DFT results

Q: What does OFR2 give for CaSn$_2$Te$_3$ (space group No. 164) (remark: doubtful: it includes the strain energy of another functional's geometry)?
A: The formation energy is -0.73 eV/atom.

Q: What does PET-OMAD-S (machine-learned potential) give for Ag$_7$Pt$_2$ (space group No. 189)?
A: The formation energy is 0.06 eV/atom.

Q: What does r²SCAN give for Cu$_2$S$_3$SeSiZn (space group No. 40) (remark: doubtful: it includes the strain energy of another functional's geometry)?
A: The formation energy is -0.62 eV/atom.

Task: estimate the r²SCAN result for Mo$_5$Ti$_4$ (space group No. 69).
Answer: formation energy -0.08 eV/atom